Ti$_{5}$C$_{4}$H (space group I4/m)
functional: r²SCAN
electrical resistivity at 300 K: 28.3 μΩ-cm

Hf$_{3}$BeB$_{4}$C (space group P$\bar{6}$m2)
functional: r²SCAN
electrical resistivity at 300 K: 6.7 μΩ-cm

SrC$_{6}$F (space group P6$_{3}$/mmc)
functional: r²SCAN
electrical resistivity at 300 K: 8.0 μΩ-cm

CaBeSi (space group P6$_{3}$/mmc)
functional: r²SCAN
electrical resistivity at 300 K: 67.6 μΩ-cm

Ti$_{2}$CN (space group I4$_{1}$/amd)
functional: r²SCAN
electrical resistivity at 300 K: 14.6 μΩ-cm

NiPd$_{2}$GaTe$_{2}$ (space group P6$_{3}$/mmc)
functional: r²SCAN
electrical resistivity at 300 K: 31.8 μΩ-cm

CuIn$_{2}$S$_{4}$ (space group Fd$\bar{3}$m)
functional: r²SCAN
electrical resistivity at 300 K: 42.9 μΩ-cm

V$_{2}$CH (space group P3m1)
functional: PBEsol
electrical resistivity at 300 K: 10.4 μΩ-cm

ZrNbCN (space group P4/nmm)
functional: r²SCAN
electrical resistivity at 300 K: 35.7 μΩ-cm

Os$_{2}$B (space group P6$_{3}$/mmc)
functional: r²SCAN
electrical resistivity at 300 K: 8.7 μΩ-cm

ScHfB$_{4}$ (space group C2/m)
functional: PBEsol
electrical resistivity at 300 K: 8.4 μΩ-cm

Mo$_{2}$Tc (space group P$\bar{3}$m1)
functional: r²SCAN
electrical resistivity at 300 K: 28.3 μΩ-cm

CoNi$_{3}$Be$_{5}$ (space group P3m1)
functional: r²SCAN
electrical resistivity at 300 K: 8.3 μΩ-cm

Zr$_{3}$B$_{4}$S (space group R$\bar{3}$m)
functional: r²SCAN
electrical resistivity at 300 K: 14.1 μΩ-cm

DyCu2Al3 (space group P6/mmm)
functional: r²SCAN
electrical resistivity at 300 K: 14.9 μΩ-cm

La$_{2}$RhIrB$_{2}$ (space group P2$_{1}$)
functional: r²SCAN
electrical resistivity at 300 K: 96.9 μΩ-cm